Calculated properties

## Hf2TiS3Se3 (space group Cm), -0.75% biaxial strain in the (001) plane
r2SCAN+D3(BJ) results
energy relative to the unstrained structure: 1.484 meV atom⁻¹
mean biaxial stress (tension positive): -1.269 GPa

## BaCaZr$_2$O$_6$ (space group P4/mmm, tetragonal)
r2SCAN+D3(BJ) results
formation energy from the elements: -3.54 eV atom⁻¹

## Ba$_2$ZrGeO$_6$ (space group Fm$\bar{3}$m, cubic)
GGA-PBEsol results
crystal density: 6.792 g cm⁻³
average nearest-neighbor distance: 2.133 Å
lattice parameter a: 8.056 Å
mean distance d$_{avg}$ of the 6 nearest atoms from the Ge site: 1.934 Å

## ZrI4 (space group P2/c)
SevenNet-0+D3(BJ) (machine-learned potential) results
formation energy from the elements: -1.28 eV atom⁻¹
measured: ZrI4 (phase not stated): formation enthalpy -488.7 kJ/mol (298 K)

## Ga$_3$AlAs$_3$Bi (space group Pm, monoclinic)
PET-OMat-S (machine-learned potential) results
frequency of the lowest Γ-point optical mode (negative values denote imaginary frequencies): 36.02 cm-1

## VCrCl$_6$, atomically thin sheet
GGA-PBE results
largest atomic spin magnetic moment: 2.656 μ_B

## Al3InP4 (space group P-43m), -0.5% uniaxial strain along [001]
GFN1-xTB (tight binding) results
remark: without LO-TO splitting
highest-frequency Γ mode without LO–TO splitting: 362 cm-1

## Ta$_3$VO$_8$ (space group P2/m, monoclinic), +2% isotropic strain within the (001) plane
GGA-PBE results
mean atomic volume: 11.9 Å^3/atom